When KIn5S8 (#12) is calculated with HSE06 hybrid DFT, the electronic contribution to the dielectric constant is 5.87, the refr. index is 2.42, the birefringence Δn is 0.113, the below-bandgap Fresnel reflectance is 0.173 and the electronic polarizability is 49.6 Å³ per formula unit.

We ran r2SCAN meta-GGA on kiddcreekite (Cu6SnWS8) (T/K = 300) and found that its median mean free path Λ of thermal energy carriers is 180 nm, its median velocity of the phonons responsible for heat conduction is 1.9 km s⁻¹ and its median lifetime of heat-carrying phonons is 68 ps.

When electrons in ZnSnP14 (Pnma) is calculated with HSE06 hybrid DFT, the absolute Seebeck coefficient S(T = 900 K) at doping level N = 1e+18 cm⁻³ is -733 uV/K, the absolute Seebeck coefficient S(T = 900 K) at doping level N = 1e+19 cm⁻³ is -535 uV/K, the absolute Seebeck coefficient S(T = 900 K) at doping level N = 1e+20 cm⁻³ is -337 uV/K and the absolute Seebeck coefficient S(T = 900 K) at doping level N = 1e+21 cm⁻³ is -146 uV/K.

We ran r²SCAN + spin-orbit coupling on conduction electrons in Sr6SeS5 (#12) and found that its absolute Seebeck coefficient S(T = 300 K) at doping level N = 1e+18 cm⁻³ is -496 uV/K, its absolute Seebeck coefficient S(T = 300 K) at doping level N = 1e+19 cm⁻³ is -300 uV/K, its absolute Seebeck coefficient S(T = 300 K) at doping level N = 1e+20 cm⁻³ is -125 uV/K and its absolute Seebeck coefficient S(T = 300 K) at doping level N = 1e+21 cm⁻³ is -30 uV/K.

We ran r2SCAN meta-GGA on YMgO(BO3) (#62) and found that its rms vibrational amplitude of Y in the a direction at 298 K is 0.068 angstrom, its u_rms(Y) along b at 298 K is 0.062 angstrom, its u_rms,∥c(Y, 298 K) is 0.070 angstrom, its rms vibrational amplitude of Mg in the a direction at 298 K is 0.101 angstrom, its u_rms(Mg) along b at 298 K is 0.114 angstrom and its u_rms,∥c(Mg, 298 K) is 0.087 angstrom.

We ran r2SCAN meta-GGA on ZnPdPt2O6 (#65) (T/K = 600) and found that its 100 × F_cubic/F_harmonic at classical thermal displacements is 17, its 4ph percentage of the scattering rate of heat-carrying modes is 18 and its wave-like tunneling share of κ_L in percent is 4.

When AgAsTeO6 (#163) is calculated with r2SCAN meta-GGA, the one-dimensional rms displacement of Ag atoms at 0 K is 0.047 angstrom, the one-dimensional rms displacement of As atoms at 0 K is 0.035 angstrom, the one-dimensional rms displacement of Te atoms at 0 K is 0.031 angstrom and the one-dimensional rms displacement of O atoms at 0 K is 0.055 angstrom.

We ran r²SCAN+U on LiVO2 (C2/m) and found that its isochoric specific heat capacity (298 K) is 0.841 J g⁻¹ K⁻¹.